DFT results

HSE06-D3(BJ)//r2SCAN+rVV10 gives the etch step (*Si)(*SiH)2SiH + H2O(g) → (*SiH)2SiH(OH) + *SiH (H2O breaking the Si-Si back bond) on Si(110) with a single hydrogen atom chemisorbed on each first-layer silicon atom (simulation cell of 1.25 nm²) (remark: r2SCAN+rVV10 missed its lab check on barriers) a barrier height ΔE‡ above the adsorbed pre-reaction complex of 1.47 eV, a transition-state energy relative to the separated reactants of 1.35 eV, a ΔE‡_rev of 1.37 eV and a largest energy rise from any state to a later one on the reaction profile (overall barrier) of 1.47 eV.
rev-vdW-DF2//r2SCAN+rVV10 gives the etch step (*O)2SiF2 + CHF3(g) → (*O)SiF3 + *OCHF2 (CHF3 breaking the Si-O back bond; once the site has reacted with 1 HF) on α-cristobalite SiO2(101) surface with a coverage of 4.9 F/nm² (simulation cell of 1.63 nm²) (remark: r2SCAN+rVV10 missed its lab check on barriers) a barrier height ΔE‡ above the adsorbed pre-reaction complex of 2.56 eV, a transition-state energy relative to the separated reactants of 2.36 eV, a ΔE‡_rev of 2.20 eV and a largest energy rise from any state to a later one on the reaction profile (overall barrier) of 2.56 eV.